Within r2SCAN, interstitial N in W2C (P-31m) (N takes a site of C and pushes that atom out, under 1 bar each of NH3 and H2, if no compound forms) (remark: not checked against measurements; the lowest interstitial has a host atom off its site, which may take a high barrier to reach; in the undisturbed crystal it would dissolve less, bind to vacancies more strongly and perhaps move faster) is found to have a base-10 logarithm of the solid solubility of nitrogen at 100 °C in atoms per matrix atom of -20.7, a base-10 logarithm of the solid solubility of nitrogen at 400 °C in atoms per matrix atom of -10.9 and a base-10 logarithm of the solid solubility of nitrogen at 800 °C in atoms per matrix atom of -6.1.

N(i) in nickel silicide (NiSi2) (Fm-3m, cubic) (at 1 bar N2, assuming no compound formation) was studied in PBEsol on rescaled r2SCAN geometries (remark: not checked against measurements), where its base-10 logarithm of the solid solubility of nitrogen at 100 °C in atoms per matrix atom equals -22.8, its base-10 logarithm of the solid solubility of nitrogen at 400 °C in atoms per matrix atom equals -14.3 and its base-10 logarithm of the solid solubility of nitrogen at 800 °C in atoms per matrix atom equals -10.2.

Interstitial N in Ni3Al (Pm-3m) (under 1 bar each of NH3 and H2, if no compound forms) was studied in PBEsol on rescaled r2SCAN geometries (remark: not checked against measurements; run without spin, though r2SCAN would give the crystal moments; beyond the dilute limit, so only a formal value), where its base-10 logarithm of the solid solubility of nitrogen at 400 °C in atoms per matrix atom equals -1.6 and its base-10 logarithm of the solid solubility of nitrogen at 800 °C in atoms per matrix atom equals -0.7.

Within RPBE on rescaled r2SCAN geometries, N bound to a monovacancy in Ag (Fm-3m, cubic) (equilibrated vacancies, P_NH3 = P_H2 = 1 bar, provided no compound phase forms) (remark: not checked against measurements; a site further from the vacancy may bind it more) is found to have a base-10 logarithm of the solid solubility of nitrogen at 100 °C in atoms per matrix atom of -58.5, a base-10 logarithm of the solid solubility of nitrogen at 400 °C in atoms per matrix atom of -31.3 and a base-10 logarithm of the solid solubility of nitrogen at 800 °C in atoms per matrix atom of -18.4.

N(i) in Os (P63/mmc, hexagonal) (in 1 bar NH3 + 1 bar H2, provided no compound precipitates) was studied in PBEsol on rescaled r2SCAN geometries (remark: the same calculation in r2SCAN missed its lab check on heats of solution), where its base-10 logarithm of the solid solubility of nitrogen at 100 °C in atoms per matrix atom equals -52.9, its base-10 logarithm of the solid solubility of nitrogen at 400 °C in atoms per matrix atom equals -28.8 and its base-10 logarithm of the solid solubility of nitrogen at 800 °C in atoms per matrix atom equals -17.5.

N(i) in Ta (Im-3m, cubic) (at 1 bar N2, assuming no compound formation) was studied in RPBE on rescaled r2SCAN geometries (remark: the same calculation in r2SCAN missed its lab check on heats of solution; beyond the dilute limit, so only a formal value), where its base-10 logarithm of the solid solubility of nitrogen at 100 °C in atoms per matrix atom equals 25.3, its base-10 logarithm of the solid solubility of nitrogen at 400 °C in atoms per matrix atom equals 12.2 and its base-10 logarithm of the solid solubility of nitrogen at 800 °C in atoms per matrix atom equals 6.2.